DFT results

compound & system & theory & remark & standard deviation over samples of the lowest formation energy plus long-range migration barrier (charge +2) [eV] \\
\hline
O-site vacancy in an amorphous InGaZnO₄ model cooled at 3 K/ps & Fermi level at the conduction band minimum, against ½O2 & HISS & a learned potential made the glass; not checked against measurements & 0.18 \\